First-principles data

Crystal; Symmetry; Theory; Average volume per atom [Å^3/atom]
trigonal PdV2SrO8; #147; r2SCAN+D3(BJ)-ATM; 13
monoclinic Bi2Sn2Te5; #8; r2SCAN meta-GGA; 35
tetragonal GaAg8; #139; DFT (PBEsol); 17
rhombohedral Al2In5AsSb6; #160; DFT (PBEsol); 32
rhombohedral In2Hf2N; #166; TM; 18
cubic NbAlMgSrO6; #216; HSE06 hybrid DFT; 11
tetragonal NbFePb2O6; #123; r2SCAN meta-GGA; 13
monoclinic ordered ZnHf0.5Ti0.5N2; #10; N12; 10